Computed values

Calculations on the precursor complex in the gas-phase ligand metathesis of CuI with BCl3 giving CuCl and BCl2I (singlet spin state) with ωB97X-D3(BJ) yield a length of the Cu–I bond that is cleaved in the reaction of 2.37 Å, a Cu-I Mayer bond order (bond broken by the reaction) of 1.06, a length of the B–Cl bond that is cleaved in the reaction of 1.78 Å, a B-Cl Mayer bond order (bond broken by the reaction) of 1.13, a distance between the Cu and Cl atoms that become bonded in the reaction of 2.27 Å and a Mayer bond index of the Cu-Cl bond that the reaction creates of 0.43.